Compound; Symmetry; System; Functional; Remark; Result; measured
rhombohedral NaYPo2; R-3m, #166; -; PET-MAD-S 1.6 (machine-learned potential); -; "shear modulus (Hill average) 18.90 GPa; Young's modulus (Hill average) 46.41 GPa; elastic constant C11 66.55 GPa; elastic constant C12 18.26 GPa; elastic constant C13 13.98 GPa; elastic constant C33 39.40 GPa"; -
La6Sn3O2; I4/mmm; -; BEEF-vdW; -; calculated band gap 0.00 eV; -
hexagonal lithium iodate; -; ε_[0001] = +1%, uniaxial; HSE06@PBE; -; calculated band gap 4.64 eV; unstrained LiIO3 (P63): band gap = 4.0 eV (298 K)
orthorhombic BaCaZr2O6; Amm2, #38; -; DFT-PBEsol; -; volume 14.3 Å³ per atom; -
tetragonal BaZnPb6; P4/mmm, #123; lattice parameters set to BaZnIn6 values; DFT-HSE06; -; calculated band gap 0.00 eV; -
tetragonal SrPdZnAs2; I-4m2, #119; -; PET-MAD-S 1.6 (machine-learned potential); -; volume 20.5 Å³ per atom; -
wurtzite BeO; P63mc; -3.6% uniaxial strain along [1-100]; Tersoff (force field); -; "energy relative to the unstrained cell 13.43 meV/atom; uniaxial stress, positive in tension -16.10 GPa"; -
tetragonal MnFe5Cd4; P4/mmm, #123; -; OFR2; doubtful: it includes the strain energy of another functional's geometry; formation energy 0.34 eV per atom; -
In5NAs2Sb2; R3m; -; DFT-HSE06; -; calculated band gap 0.00 eV; -
tetragonal potassium hexafluorogallate (K3GaF6); I4/m, #87; -; DFT-HSE06; -; calculated band gap 8.26 eV; -
monoclinic AgCuSe6; C2/m, #12; -; PET-OMAD-S (machine-learned potential); doubtful: it includes the strain energy of another functional's geometry; formation energy 0.06 eV per atom; -
orthorhombic GePb3; Pmmn, #59; -; DFT-PBEsol; -; formation energy 0.31 eV per atom; -